First-principles data

Within r2SCAN meta-GGA, Sn<sub>3</sub>Ge<sub>2</sub>SiN<sub>8</sub> (space group Pm, monoclinic) (remark: doubtful) is found to have a harmonic average of the effective mass of holes over crystal directions of 2.036 mₑ.

Mg4SSeTe2 (space group Cm) was studied in r2SCAN+D4, where its harmonic average of the effective mass of holes over crystal directions equals 0.626 mₑ.

AlB3N4 (space group Imm2) (at 8 GPa) was studied in PBE+D3 (remark: doubtful), where its harmonic average of the effective mass of holes over crystal directions equals 1.122 mₑ.

Within DFT (PBEsol), Sc2InAlN4 (space group P2/m) (+1.8% shear strain between [100] and [010]) (remark: doubtful: the k-points may have missed a band edge, or a crossing of bands) is found to have a harmonic average of the effective mass of holes over crystal directions of 0.448 mₑ.

Within RPBE, GeSi3 (space group Cm) is found to have a harmonic average of the effective mass of holes over crystal directions of 0.265 mₑ.

A 2D slab of W<sub>2</sub>SSe<sub>3</sub> (ε<sub>yy</sub> = +3%, other strain components zero, y in-plane and ⊥ shortest lattice vector) was studied in r2SCAN meta-GGA (remark: doubtful), where its harmonic average of the effective mass of holes over crystal directions equals 2.198 mₑ.

Within r2SCAN meta-GGA, GeC<sub>3</sub>O<sub>8</sub> (space group C2, monoclinic) ((001) in-plane biaxial strain of +3%) is found to have a harmonic average of the effective mass of holes over crystal directions of 2.052 mₑ, a strain-induced change in total energy of 8.059 meV per atom and an average in-plane normal stress (+ tensile, − compressive) of 5.125 GPa.

Within DFT (PBE), PbZrO<sub>3</sub> (lead zirconium oxide) (space group Amm2, orthorhombic) (-0.8% uniaxial strain parallel to [100]) is found to have a harmonic average of the effective mass of holes over crystal directions of 0.599 mₑ, a strain-induced change in total energy of 0.568 meV per atom and a uniaxial tensile stress (negative in compression) of -1.450 GPa.

Within DFT (PBEsol), MnSe<sub>2</sub>O<sub>6</sub> (space group P2<sub>1</sub>/c, monoclinic) (+3% uniaxial strain parallel to [001]) is found to have a harmonic average of the effective mass of holes over crystal directions of 3.082 mₑ, a largest atomic spin magnetic moment of 2.675 μB, a strain-induced change in total energy of 1.496 meV per atom and a uniaxial tensile stress (negative in compression) of 1.328 GPa.

hexagonal La<sub>2</sub>O<sub>2</sub>S was studied in DFT (PBE), where its harmonic average of the effective mass of holes over crystal directions equals 1.625 mₑ.

Within DFT (PBEsol), HfZrO<sub>4</sub> (hafnium zirconium oxide) (space group Pmmn, orthorhombic) (at a pressure of 3 GPa) (remark: doubtful) is found to have a harmonic average of the effective mass of holes over crystal directions of 1.166 mₑ.

ZnMgSSe (space group P3m1, trigonal) ((0001) in-plane biaxial strain of -1.5%) was studied in TASK, where its harmonic average of the effective mass of holes over crystal directions equals 0.711 mₑ.

Within r2SCAN meta-GGA, Al<sub>4</sub>HfTiO<sub>10</sub> (aluminum hafnium titanium oxide) (space group Amm2, orthorhombic) ((001) in-plane biaxial strain of +1.2%) is found to have a harmonic average of the effective mass of holes over crystal directions of 1.118 mₑ.

Within DFT (PBE), SiO2 (space group P6322) (+0.75% biaxial strain in the (11-20) plane) (remark: doubtful) is found to have a harmonic average of the effective mass of holes over crystal directions of 1.736 mₑ.

RbAgO (rubidium silver oxide) (space group I4/mmm, tetragonal) was studied in DFT (PBE) (remark: doubtful), where its harmonic average of the effective mass of holes over crystal directions equals 3.972 mₑ.

Within DFT (PBE), Pb3Ti2SnO9 (space group P4mm) is found to have a harmonic average of the effective mass of holes over crystal directions of 0.552 mₑ.